Computed values

At the HSEsol level, a sheet of Sn2SeS shows a valence band maximum below the vacuum level of 4.6 eV.